When Sn$_{\mathrm{Hf}}$–Si$_{\mathrm{Hf}}$ in monoclinic hafnium oxide (charge -1, spin 1/2, about C1 symmetry, nucleus: O with 2 Hf at 2.04 to 2.06 Å and 1 Sn at 2.16 Å, 2.16 Å from the atom with the most spin) is calculated with r2SCAN on HSE06 geometries (remark: this charge is never the stable one), the ¹⁷O quadrupolar coupling constant C$_{Q}$ is 1.04 MHz and the atomic spin population (Voronoi partitioning) is 0.052 electrons.